Q: What does HSE06 on r2SCAN geometries give for the recoil ejection of HCl from the surface of reconstructed amorphous SiO$_2$ with OH, plus 0.7 HCl per nm² (kick along the outward normal to the group HCl as a whole, which has no covalent bonds to the surface and whose Cl lies 0.22 Å below the highest atom, 1.45 nm² cell at 0 K) (remark: not checked against measurements; a learned potential made the glass)?
A: The unrelaxed removal energy of neutral HCl (all atoms fixed) is 0.43 eV.

Q: What does r2SCAN+rVV10 on r2SCAN geometries give for the recoil ejection of F from the surface of fluorinated anatase TiO2(001), with 4.7 terminal F per nm² (kick along the outward normal to the F atom, which has 1 F-Ti bond to the surface and is outermost, 1.28 nm² cell at 0 K) (remark: not checked against measurements)?
A: The energy to remove a neutral F atom to infinity without relaxation is 5.86 eV.